PET-OMat-S (machine-learned potential) predicts that MgCd2Ge3As6 (space group C2, no. 5) has a formation energy per atom of -0.09 eV per atom. rev-vdW-DF2 gives ScIn2GaN4 (space group P3m1, no. 156) (remark: doubtful: it includes the strain energy of another functional's geometry) a formation energy per atom of -0.58 eV per atom. r2SCAN gives AuGeSiP3 (space group Cm) a formation energy per atom of -0.11 eV per atom. r2SCAN+D3(BJ) predicts that Li2TeI6 (space group P-31m) has a formation energy per atom of -0.95 eV per atom. PET-OMat-S (machine-learned potential) predicts that Cr5Cu (space group Cmmm, no. 65) has a formation energy per atom of 0.20 eV per atom. PET-OMAD-S (machine-learned potential) predicts that PbSi7C8 (space group F-43m) has a formation energy per atom of 0.06 eV per atom. LDA gives MgAl2Se4 (space group P-42m) a formation energy per atom of -0.95 eV per atom. r2SCAN predicts that Sn5S2Se3 (space group R-3m, no. 166) has a formation energy per atom of -0.41 eV per atom. r2SCAN+SOC gives BaZnGa3 (space group I4mm, no. 107) a formation energy per atom of -0.45 eV per atom. MS0 predicts that Ti6N (space group P-31m, no. 162) has a formation energy per atom of -0.59 eV per atom. PBEsol predicts that Cd2ZnSe3 (space group Cmc21) has a formation energy per atom of -0.59 eV per atom. HSE06 gives Pb3Mg2S5 (space group R-3m, no. 166) (remark: doubtful: it includes the strain energy of another functional's geometry) a formation energy per atom of -0.91 eV per atom. PET-MAD-S 1.6 (machine-learned potential) predicts that RbKN2F (space group C2/m, no. 12) has a formation energy per atom of -1.28 eV per atom. PBEsol gives MgZn5CdS7 (space group Cm, no. 8) a formation energy per atom of -0.88 eV per atom. HSE06 predicts that CsAlSi (space group P-6m2, no. 187) (remark: doubtful: it includes the strain energy of another functional's geometry) has a formation energy per atom of -0.01 eV per atom. r2SCAN+SOC predicts that Cd5SSe3Te (space group I4mm) has a formation energy per atom of -0.59 eV per atom.